DFT results

LAK on r2SCAN geometries run on amorphous In-Ga-O with In:Ga = 1:5, Ga atom (bonded to 4 O; 3.30 Å from the defect) at an O vacancy (charge +2; the missing O was bonded to 1 In and 2 Ga; nearest metals Ga at 2.1 Å, Ga at 2.3 Å, In at 2.4 Å, Ga at 3.1 Å and Ga at 3.2 Å) (remark: such values missed their lab check; a learned potential made the glass; includes a lasting rearrangement of the glass; the sign means little, as η is near 1) finished: quadrupole coupling C_Q of ⁷¹Ga = -18.7 MHz
HSE06 on r2SCAN geometries run on amorphous Ga-Zn-O with Ga:Zn = 2:1, Ga atom (bonded to 5 O; to 4 O without the defect; 2.43 Å from the defect) at interstitial H (charge -1; as a hydroxyl; nearest metals Ga at 2.4 Å, Ga at 2.4 Å, Ga at 2.7 Å, Zn at 2.8 Å and Ga at 3.1 Å) (remark: such values missed their lab check; a learned potential made the glass; metals trap two of the electrons; includes a lasting rearrangement of the glass) finished: quadrupole coupling C_Q of ⁷¹Ga = -11.9 MHz